Q: What does PBE0-D3(BJ)//ωB97X-D3(BJ) give for the reactant complex (RC) for the insertion reaction MoI4 + SiF2 → Mo(SiF2I)I3 in the gas phase (2S+1 = 3) (remark: not checked against measurements)?
A: The H(298 K) − ΣH(free reactants, 298 K) is -18.8 kJ/mol.

Q: What does PBEsol molecular dynamics give for one impact of a neutral 25 eV He atom on W(100) without adsorbates (normal incidence, impact parameter 0.55 Å to a topmost W and 1.49 Å to a second W 1.5 Å below the top, T = 0 K) (remark: not checked against measurements; the slab relaxed to another structure in this functional; one trajectory, not a mean)?
A: The exit energy of the reflected He is 22.15 eV and the final-to-initial energy ratio of scattered He is 88.6 %.

Task: estimate the optB86b-vdW on r2SCAN geometries result for Re on Ir's site in IrSi (space group Pnma) (rich limits set by the pure elements or spontaneous vacancies, ignoring other compounds) (remark: not checked against measurements).
Answer: defect formation energy of dissolved Re, Ir-rich chemical potentials, bulk Re reference 1.40 eV and defect formation energy of dissolved Re, Si-rich chemical potentials, bulk Re reference 0.10 eV

Task: estimate the DFT (r2SCAN) result for an O atom (bonded to 2 Ga and 1 Zn; 3.28 Å from the defect) at interstitial H (charge +1; as a hydroxyl; nearest metals Ga at 2.4 Å, Zn at 2.5 Å, Zn at 2.5 Å, Ga at 2.6 Å and Ga at 2.8 Å) in amorphous Ga-Zn mixed oxide with a molar Ga-to-Zn ratio of 5:1 (remark: not checked against measurements; a learned potential made the glass; without the cell's charged background, about 0.2 eV higher per unit of positive charge; with the core hole its sign may differ).
Answer: O 1s binding energy shift in the initial-state approximation, relative to the O mean in the pristine film -0.29 eV and initial-state ΔBE(O 1s) vs. the same atom without the defect 0.17 eV

Task: estimate the r2SCAN on r2SCAN+rVV10 geometries result for one Kr atom in a-Si:H with 10 at.% H (H12Si108 model) (remark: not checked against measurements; a learned potential made the glass).
Answer: E_sol (most stable site, vs. free gas, < 0 if bound, median of 5 cells) 0.47 eV

Q: What does RPBE//rev-vdW-DF2 give for Al(CH3)3 on Mo(110) with 8.0 preadsorbed Cl atoms per nm² (periodic surface cell of 1.12 square nanometres) (remark: the same calculation in rev-vdW-DF2 missed its lab check on clean surfaces)?
A: The adsorbate binding energy (negative = attractive) is 0.22 eV.

Task: estimate the DD-PBE0 on HSE06 geometries result for the zinc-hafnium pair (ZnIn–HfIn) in bixbyite indium oxide (space group Ia-3, No. 206) (charge +1, spin 1/2, on the In site with 6 O at a mean 2.19 Å and the In site with 6 O at a mean 2.19 Å, about C1 symmetry, nucleus: O with 1 Zn at 2.06 Å and 3 In at 2.24 to 2.34 Å, 2.6 Å from the atom with the most spin) (remark: a lower, rearranged state exists).
Answer: isotropic hyperfine parameter a for ¹⁷O -41.7 MHz, anisotropic ¹⁷O hyperfine coupling constant b (A∥ = a + 2b) -55.5 MHz, ¹⁷O quadrupolar coupling constant C_Q -6.29 MHz and net unpaired spin inside the atomic Voronoi polyhedron 0.347 electrons

Task: estimate the DFT (r2SCAN) result for an In atom (bonded to 5 O; to 6 O without the defect; 3.70 Å from the defect) at an O vacancy holding two H (charge +2; as one H on metal and a hydroxyl; the missing O was bonded to 1 In, 2 Ga and 1 Zn; nearest metals Ga at 1.7 Å, Zn at 2.0 Å, In at 2.2 Å, Ga at 2.9 Å and In at 3.8 Å) in amorphous 2:1:1 indium-gallium-zinc oxide (remark: such values missed their lab check, which had only other elements; a learned potential made the glass).
Answer: ¹¹⁵In quadrupolar coupling constant C_Q 243 MHz and η_Q 0.87

Q: What does harmonic transition-state theory on RPBE//rev-vdW-DF2 give for the loss of one H atom from a ligand of adsorbed Ir(acac)2 yielding Ir(CH3C(O)CHC(CH2)O)(acac)* and H* on Ir(100) (acac: acetylacetonate) (remark: the barrier may be far too high, as the path may not begin at the reactant's lowest pose)?
A: The log10(k_f/s⁻¹) at 200 °C is 0.0, the log10(k_f/s⁻¹) at 300 °C is 2.0, the log10(k_f/s⁻¹) at 400 °C is 3.4 and the log10 of the site-normalized backward rate constant in s⁻¹ at unit coverages, 300 °C is -1.9.

Task: estimate the r2SCAN ΔSCF on r2SCAN+rVV10 geometries result for a Cl atom (bonded to Hf, and to La of the surface; one of 2 alike) of intact adsorbed HfCl4 on bare hexagonal La2O3(0001) (coverage 0.83 per nm²) (remark: its lab check passed, but had no case like this; a little less sure, as it converged slowly).
Answer: Cl 2p3/2 BE (vs. E_vac of the adsorbate-free surface, one-point calibration to experiment) 203.48 eV

Task: estimate the DFT-PBEsol result for the band of the wag of NH2 bonded to Hf and Si (mixed with the skeletal bend at Si bonded to four N; the lower in wavenumber of 2 such; one mode per cell) at the reacting site after the step N-HfCl(NH2)2* + NH3 → N-Hf(NH2)3* + HCl (earlier: HfCl4 binds at N-H and loses Cl as HCl, then NH3 replaces the grafted group's Cl with NH2, releasing HCl (twice)) on (0001) face of beta-Si3N4 carrying 6.0 NH2 sites and 6.0 NH sites per nm² (slab model with a cell area of 1.5 nm²) (remark: not checked against measurements; the product may have lower forms; less sure, as it couples to atoms that were held).
Answer: infrared intensity per cell for polarization perpendicular to the surface 3.2 km/mol

Q: What does DFT (r2SCAN) give for tetragonal TiAl (titanium aluminide) (space group P4/mmm, No. 123) (L1₀, equal biaxial tensile strain in (110), normal direction relaxed)?
A: The M_biaxial (small-strain limit) is 232 GPa.